{"formula": "LiBiSeTe", "sg": "Pmn21", "xc": "DFT-PBEsol", "directionally averaged hole effective mass (harmonic mean) [m_0]": 0.585}
{"formula": "RuO₂", "sg": "P4₂/mnm", "case": "+2% biaxial strain in the (001) plane", "xc": "PET-OMAD-S (machine-learned potential)", "E(ε) − E(0) [meV atom⁻¹]": 9.983, "average in-plane stress (σxx + σyy)/2 (tensile > 0) [GPa]": 7.715}
{"formula": "Zn₅SSe₃Te", "sg": "Imm2", "xc": "DFT-PBEsol", "lattice constant a [Å]": 4.018, "length of lattice vector b [Å]": 4.019, "unit-cell edge length c [Å]": 28.22, "calculated density [g/cm³]": 5.273, "avg. NN distance rNN [Å]": 2.435, "shortest bond length from Se to its first coordination sphere [Å]": 2.445}
{"formula": "Co", "sg": "Im3̄m", "xc": "r2SCAN+rVV10", "remark": "doubtful: the cell is unstable against strain in DFT", "bulk modulus B0 [GPa]": 213, "expt.": "Co (P63/mmc): bulk modulus = 191.4 GPa (300 K)"}